First-principles data

rubidium iron pyrophosphate(001) (P2<sub>1</sub>/c), top layer a half layer of O, then a half layer of O and Rb by r2SCAN+U -> moment within spheres of topmost atoms (Fe) 3.91 μB
Eu<sub>3</sub>Cu<sub>2</sub>Zn<sub>2</sub>P<sub>4</sub>(10-10) (P-3m1), top layer a half layer of Eu, then CuZnP<sub>2</sub> by r²SCAN -> moment within spheres of topmost atoms (Eu) 6.86 μB